Simulation summary

When monoclinic strontium titanium vanadium oxide SrTiV₂O₈ in No. 12 is calculated with PBEsol, the mean atomic volume is 14.3 Å^3/atom. When Nb4GaC2P in P-6m2 is calculated with MACE-MPA-0 (machine-learned potential) (remark: without LO-TO splitting), the ω_max(Γ) is 510 cm⁻¹.